DFT results

formula	space group	method	result
PbGe7	I-42m	GFN1-xTB (tight binding)	compression modulus 65 GPa
BaRu2P2	I4/mmm	LDA	density of states N(E) averaged over approximately EF ± 0.2 eV 0.338 states/eV per atom